compound & space group & case & theory & result \\
\hline
Sc6IrAs2 & P-62m & (10-10) surface, 12.6 Å film & BEEF-vdW & vacuum work function 3.3 eV \\
Zr9Mo4O3 & P63/mmc & Ta substituting for Zr (14-fold site), 1 in 18 & HSE & ΔE_sub 0.7 eV \\
Hf₄NO (110) & P2₁/c, #14 & 9.3 Å slab & HISS & density of electronic states g(E) within roughly 0.2 eV on either side of the Fermi level 0.466 states/eV per atom \\
YCuP (112̄0) & P6̄m2, #187 & 7.8 Å slab & r²SCAN+SOC & vacuum work function 3.9 eV \\